* clean TiN(100), reaction MoO2(acac)2 → MoO2(acac)* + acac* (MoO2(acac)2 = bis(acetylacetonato)dioxomolybdenum), supercell area of 1.78 nm²: r2SCAN+rVV10 (remark: this method missed its lab check on barriers; a higher saddle may lie on the way; crowded by its periodic images; the adsorbed molecule has a nearly broken bond; the saddle may be that of another motion) activation energy from the adsorbed state 0.96 eV
* amorphous HfO2 with 6.7 OH/nm², reaction [C6H6N]* + Hf(OiPr)4 → OiPr* + [C6H6N]Hf(OiPr)3 (Hf(OiPr)4 = tetraisopropoxohafnium) at a full inhibitor layer of aniline (bound by aniline + OH* → C6H6N* + H2O; 4.2 per nm²), supercell area of 1.19 nm²: HSE06-D3(BJ)//r2SCAN+rVV10 (remark: not checked against measurements; crowded by its periodic images; from a constrained structure, not a true saddle; one patch of a glass that a learned potential made) activation energy from the adsorbed state 1.87 eV